AgF6K (space group R-3m), 4.5 GPa / HSE06 / calculated electronic band gap: 3.28 eV
K2O4PTl (space group Imm2) / r2SCAN / calculated electronic band gap: 4.23 eV
CsRbKSb (space group F-43m) / PBEsol / calculated electronic band gap: 1.00 eV
MnP2RuSr (space group I-4m2) / PBEsol+DMFT (remark: not the ground state) / calculated electronic band gap: 0.00 eV
Cl2HgO2Sr2 (space group C2/m), -1% (001) biaxial strain / HSE06 / calculated electronic band gap: 5.02 eV
BaP (space group P-62m) / r²SCAN+D4 / calculated electronic band gap: 0.88 eV
C4SiTa2Ti (space group P3m1) / PBEsol+DMFT / calculated electronic band gap: 0.00 eV
CdZn3SeTe3 (space group Amm2), +1% biaxial strain in the (010) plane, other dimensions held / HSE06 / calculated electronic band gap: 1.70 eV
CaCoGe2Ru (space group I-4m2) / vdW-DF3-opt1 / calculated electronic band gap: 0.00 eV
INTh (space group P4/nmm) / HSE06+D3(BJ) / calculated electronic band gap: 3.55 eV
Bi2S2Te (space group C2/m) / M05-2X / calculated electronic band gap: 3.77 eV
CNRuW (space group Pmn21) / PBEsol / calculated electronic band gap: 0.00 eV
HfNb3P2 (space group I4mm) / r2SCAN / calculated electronic band gap: 0.00 eV
ordered CuS0.8Te0.2 (space group R3m) / HSE06 / calculated electronic band gap: 0.00 eV
LiLuNiSn (space group F-43m) / HSE06 / calculated electronic band gap: 0.52 eV
Ti2Ru2C3N (space group Cmmm) / HSE12s / calculated electronic band gap: 0.00 eV
Hf2N2Ti (space group R-3m), in the Hf2ZrN2 lattice / HSE06 / calculated electronic band gap: 0.00 eV
ordered Ge0.5Sn0.5Se (space group C2/m) / HSE06 / calculated electronic band gap: 0.00 eV
HfInPt2 (space group P4/mmm) / HSE06 / calculated electronic band gap: 0.00 eV
BaO (space group P63/mmc) / WC / calculated electronic band gap: 2.29 eV; vs expt.: BaO (Fm-3m): band gap 4.2 eV (single crystal)
CdS4Sc2 (space group P-42m) / HSE06 / calculated electronic band gap: 3.35 eV; vs expt.: CdS4Sc2 (spinel, Fd-3m): band gap 2.3 eV
NaPSr (space group P-62m) / HSE06@PBE / calculated electronic band gap: 2.14 eV
chalcopyrite AgGaS2 (space group I-42d), +2.4% uniaxial strain along [110] / DD-r²SCANH / calculated electronic band gap: 2.63 eV; vs expt.: unstrained AgGaS2 (I-42d): band gap 2.7 eV
MgPbSn4Se3S3 (space group P2/m) / vdW-DF2 / calculated electronic band gap: 0.36 eV
MgY2Rh2 (space group Immm) / HSE06 / calculated electronic band gap: 0.00 eV
BaMg2N2 (space group P-3m1), 6 GPa / HSE06 / calculated electronic band gap: 1.88 eV
ordered In0.5Ga0.5P (space group P3m1), 1.5 GPa / LAK / calculated electronic band gap: 1.58 eV; vs expt.: In0.5Ga0.5P (alloy, F-43m) at ambient pressure: band gap 1.9 eV (298 K, direct, random alloy (disordered Ga/In))
In2Ti2O7 (space group C2/m) / CAM-B3LYP+SOC / calculated electronic band gap: 7.95 eV
ordered Si0.5Sn0.5 (space group Pmna) / LDA / calculated electronic band gap: 0.00 eV
Zn5S4Se (space group Imm2) / LDA / calculated electronic band gap: 1.58 eV
RhTa2 (space group I4/mcm) / HSEsol / calculated electronic band gap: 0.00 eV
Cu3O (space group P-31m), 3 GPa / HISS (remark: doubtful) / calculated electronic band gap: 0.73 eV